First-principles data

crystal, system, method, remark, minimum energy thermochemically required for the reaction at 0 K [eV]
gas-phase dissociative electron attachment e⁻ + CH2FCH=CH2 → C2H3⁻ + CH2F, parent molecule: 3-fluoropropene, B2GP-PLYP-D3(BJ)//ωB97X-D3(BJ), not checked against measurements, 3.66
gas-phase dissociative ionization e⁻ + SnCl3(OMe) → SnCl3⁺ + OCH3 + 2 e⁻, -, ωB97M-V//ωB97X-D3(BJ), not checked against measurements, 11.68
ZnCl(C2H4) + Cl⁻ channel of DEA to gaseous ZnCl2(C2H4), -, r2SCAN-D4//ωB97X-D3(BJ), not checked against measurements, 0.47
the gas-phase ion-pair formation e⁻ + Hf(SiH3)Cl3 → Hf(SiH3)Cl2⁺ + Cl⁻ + e⁻, -, B2GP-PLYP-D3(BJ)//ωB97X-D3(BJ), not checked against measurements, 9.22
gas-phase dissociative electron attachment e⁻ + c-C4HF7 → C4HF6 (SMILES F[C]1C(F)C(F)(F)C1(F)F) + F⁻, parent molecule: heptafluorocyclobutane, B2GP-PLYP-D3(BJ)//ωB97X-D3(BJ), not checked against measurements, 1.47
gas-phase dissociative electron attachment e⁻ + SeH(OEt) → SeH⁻ + OEt, -, r2SCAN-D4//ωB97X-D3(BJ), not checked against measurements; a structure keeps a stray imaginary mode, -0.16
gas-phase reaction e + Bi(OH) → OH⁺ + Bi + 2e, -, PBE0-D3(BJ)//ωB97X-D3(BJ), not checked against measurements, 15.66
BHCl + F⁻ channel of DEA to gaseous BHFCl, -, r2SCAN-D4//ωB97X-D3(BJ), not checked against measurements, 3.77
the gas-phase dissociative ionization e⁻ + HfF2(NMe2)2 → HfF2(NMe2)⁺ + NMe2 + 2 e⁻, -, r2SCAN-D4//ωB97X-D3(BJ), not checked against measurements, 10.64
gas-phase ion-pair formation e⁻ + SiH2(OSiMe3) → SiH2⁻ + OSiMe3⁺ (rearranged) + e⁻, -, ωB97M-V//ωB97X-D3(BJ), not checked against measurements, 9.33
the gas-phase dissociative electron attachment e⁻ + AsFCl → AsF⁻ + Cl, -, CCSD(T)//ωB97X-D3(BJ), not checked against measurements, 2.23
Br atom elimination from MoClBr upon gas-phase electron capture to leave the MoCl⁻ anion, -, PBE0-D3(BJ)//ωB97X-D3(BJ), not checked against measurements; a ground state's spin is unsure, 2.18
the gas-phase dissociative electron attachment e⁻ + MnCl3 → MnCl2 + Cl⁻, -, B2GP-PLYP-D3(BJ)//ωB97X-D3(BJ), not checked against measurements, -2.03
gas-phase dissociative electron attachment e⁻ + Zr(tBu)Cl3 → ZrCl3 + tBu⁻, -, r2SCAN-D4//ωB97X-D3(BJ), not checked against measurements, 2.66
RuOCl + Cl⁻ channel of DEA to gaseous RuOCl2, -, r2SCAN-D4//ωB97X-D3(BJ), not checked against measurements; a ground state's spin is unsure, 0.06
gas-phase dissociative electron attachment e⁻ + SnMeF2 → SnF2⁻ + CH3, -, CCSD(T)//ωB97X-D3(BJ), not checked against measurements, -0.34